DFT results

CrV2S4 [C2/m] by r2SCAN -> bulk modulus 84 GPa
Hf1 Mg1 O3 [No. 161] by r²SCAN+rVV10 -> bulk modulus 174 GPa
Fe3 Ir1 [No. 123] by r2SCAN -> bulk modulus 218 GPa
NaBeSb [P63/mmc] by r2SCAN -> bulk modulus 37 GPa
Ag2 Bi1 O3 [No. 34] by r2SCAN -> bulk modulus 109 GPa
Ag3 P1 S2 Te2 [No. 31] by r2SCAN -> bulk modulus 43 GPa
N1 Sc1 Zr3 [No. 221] by r2SCAN -> bulk modulus 128 GPa
Ag1 Y4 Zn3 [No. 166] by r²SCAN+rVV10 -> bulk modulus 69 GPa
Mg1 O6 Pb2 U1 [No. 14] by r2SCAN -> bulk modulus 85 GPa
Ca1 Mn2 O6 Sn1 [No. 146] by r²SCAN+U -> bulk modulus 148 GPa
CaNiAs2O7 [P-1] by r²SCAN+U -> bulk modulus 85 GPa
Ge1 O6 Si2 [No. 15] by r2SCAN -> bulk modulus 25 GPa
Al1 Na1 Zn1 [No. 74] by r2SCAN -> bulk modulus 46 GPa
Al2 Pd5 [No. 66] by r2SCAN -> bulk modulus 169 GPa
ordered Mg0.75Cd0.25S [No. 31] by r2SCAN -> bulk modulus 60 GPa
Se1 Si2 [No. 40] by r2SCAN -> bulk modulus 64 GPa
Ba1 Mg2 S3 [No. 63] by r²SCAN+rVV10 -> bulk modulus 52 GPa
ScAg2In4 [P4/mmm] by r2SCAN -> bulk modulus 71 GPa
Ba2 C1 F2 N2 [No. 64] by r2SCAN -> bulk modulus 61 GPa
Ge3 Pb1 [No. 115] by r2SCAN -> bulk modulus 53 GPa
Ho4 O12 Zr3 [No. 2] by r2SCAN -> bulk modulus 176 GPa
Al2 O7 Si1 Sr2 [No. 4] by r2SCAN -> bulk modulus 106 GPa
HfSiTe [P4/nmm] by r²SCAN+rVV10 -> bulk modulus 54 GPa
Mg3 Mo1 N4 [No. 31] by r2SCAN -> bulk modulus 128 GPa
H6 Mn1 O6 Sr2 [No. 14] by r²SCAN+U -> bulk modulus 55 GPa
V3Mn4Al [Pmmm] by r²SCAN+rVV10 -> bulk modulus 102 GPa
tetragonal SrMoO4 by r²SCAN+U -> bulk modulus 73 GPa [experimental value: bulk modulus 72.6 GPa (adiabatic, Hill average from single-crystal elastic constants, ultrasonic pulse)]
O4 Sn1 Ti1 [No. 35] by r2SCAN -> bulk modulus 192 GPa
Fe1 Sb4 [No. 12] by PBEsol -> bulk modulus 80 GPa
Ba2 Bi1 La1 O6 [No. 12] by r²SCAN+rVV10 -> bulk modulus 119 GPa
BiSc4Te3 [P-6m2] by r²SCAN+rVV10 -> bulk modulus 68 GPa
YZrPd6 [P4/mmm] by r2SCAN -> bulk modulus 159 GPa